Computed values

Compound & System & Functional & Kinetic energy of Cl along the surface normal at t = 10.3 fs [eV] & Kinetic energy of Cl along the surface normal at t = 22.3 fs [eV] & Kinetic energy of Cl along the surface normal at t = 35.8 fs [eV] & Kinetic energy of Cl along the surface normal at t = 53.8 fs [eV] & Kinetic energy of Cl along the surface normal at t = 74.8 fs [eV] \\
\hline
dimerized Si(100) (2×1) carrying 0.8 Cl atoms/nm² on former OH sites of an adlayer of one OH and one H per dimer, with all OH lined up on one side of the row & recoil ejection of Cl from the surface, Cl atom 0.14 Å below the topmost atom, with 1 Cl-Si bond to the surface, 4.953 eV recoil along the outward surface normal, 1.18 nm² cell, 0 K, single trajectory & r2SCAN molecular dynamics & 4.08 & 2.87 & 1.92 & 1.16 & 0.84 \\